Computed values

Formula & Case & Functional & Remark & BE(Pd 3d5/2) relative to the Fermi edge with single-line experimental calibration [eV] & Pd 3d5/2 core-level shift with respect to the substrate line [eV] \\
\hline
clean Pd(111) surface & surface Pd atom (bonded to H and 9 Pd; level with the adsorbate-free surface's top heavy atom; one of 6 alike) beside reacted SiH4 (split into SiH (on Pd) and 3 × H (on Pd)), surface coverage 0.95 nm⁻² & RPBE ΔSCF on r²SCAN+rVV10 geometries & its lab check passed, but had no case like this; other products may be lower & 335.09 & 0.00 \\